DFT results

r2SCAN+rVV10 gives the (10-10) SnGe8 surface (P-3) a surface energy of 1.23 J/m².
r2SCAN+rVV10 gives CuMo3Te4 (P-1) a density of 7.75 g/cm³, an energy above competing phases of 50 meV/atom, a cohesive energy of 4.22 eV/atom and a states at Fermi level of 0.40 per eV per atom.
r2SCAN+U predicts that La7Cu16TaO32 (P2) (remark: the magnetic order is undecided) has a largest atomic moment of 0.62 μB, a magnetisation of 0.18 T, a size of the spin polarisation at Fermi level of 100 % and a lead of parallel spins over the best other order of 2 meV per magnetic atom.
r²SCAN gives Bi2GeTeO8 (I-4) an energy of formation of -1.30 eV per atom.
r²SCAN gives LaYCoAlO6 (Pc) a density of 6.41 g/cm³, an energy above competing phases of 36 meV/atom and a cohesive energy of 6.42 eV/atom.
the study of adsorption in BEEF-vdW (on RPBE's structures) predicts that the (100) surface of Ti2Ir3O10 (Cmmm) (slab: large) has a spread of the adsorption energy of O over BEEF-vdW's ensemble of 0.10 eV, a spread of the adsorption energy of OOH over BEEF-vdW's ensemble of 0.40 eV and a spread of the adsorption energy of O less that of OOH over BEEF-vdW's ensemble of 0.33 eV.
HSE predicts that Hg2InNbO6 (R-3) has a theoretical band gap of 2.64 eV.
r²SCAN predicts that the (41-50) Zr3Pt4 surface (R-3) (remark: perhaps lowered by a distortion) has a surface energy of 1.75 J/m².
r²SCAN predicts that Ag20Bi3RuF32 (I-42m) has a bulk modulus of 78 GPa.
r2SCAN+rVV10 predicts that Y6Al2N (Fm-3m) has a bulk modulus of 66 GPa.
r2SCAN+rVV10 gives the (110) Tl6Cd2Br3Cl7 surface (Cm) a surface energy of 0.28 J/m².
RPBE gives the (112) surface of Y2Ge5 (Pmmn) (slab: large) an adsorption energy of O by RPBE of -0.96 eV.
r²SCAN gives GeIr2O6 (Pmma) a bulk modulus of 284 GPa.
HSE predicts that Mg3TeSe2 (Cmcm) has a theoretical least direct gap of 2.66 eV.
r²SCAN predicts that the (11-2) La2AgSbO6 surface (P21/c) has a surface energy of 1.04 J/m².
r²SCAN gives Zr2AsSe (P63/mmc) a density of 6.73 g/cm³, an energy above competing phases of 72 meV/atom, a cohesive energy of 5.56 eV/atom and a states at Fermi level of 0.40 per eV per atom.